First-principles data

compound  space group  theory  density of electronic states at εF [per eV per atom]
CuAg2Zn  #44  DFT (r2SCAN)  0.25
La6CoNi2  #14  DFT (r2SCAN)  0.98
PdIn  #12  DFT (r2SCAN)  0.34
Pd5AuSe8  F-43m  DFT (r2SCAN)  0.50
Nb6W5Fe  #71  DFT (r2SCAN)  0.53
Fe6RhSi  #123  DFT (r2SCAN)  0.70
AgGe2Te4  P-42m  r2SCAN+rVV10  0.42
Ca2MnPt3Ge4  #115  DFT (r2SCAN)  0.42
MnIrAl2  #139  DFT (r2SCAN)  0.32
Ti3As  #86  DFT (r2SCAN)  0.60
La2Pd4Al5  #69  DFT (r2SCAN)  0.37
Sc2ZrSb3  #139  r2SCAN+rVV10  0.35